r2SCAN gives the (100) facet of YRuO3 (Pnma, #62) (5.8 Å thin film) a mean nearest-neighbour distance of 2.022 Å, a slab thickness between the outermost nuclei of 4.938 Å and a shortest interatomic distance of 1.938 Å.
r2SCAN predicts that Zr substituting for Y in YIr2Si2 (Cmme) (1 in 6) has a unit-cell edge length a of 5.803 Å, a b of 5.804 Å, a lattice parameter c of 9.783 Å, an avg. dopant–NN distance (16 neighbors) of 3.145 Å and a change in average atomic volume of -0.849 %.
PBEsol gives a neutral Zr vacancy (V_Zr) in ZrTi5C6 (P4/mmm, #123) (relative to the pure elements, supercell of 48 atoms) a defect formation enthalpy ΔH_f of 8.8 eV.
r2SCAN gives Pt2Cu3 (P4/mmm, #123) a unit-cell edge length a of 2.763 Å and a lattice parameter c of 17.10 Å.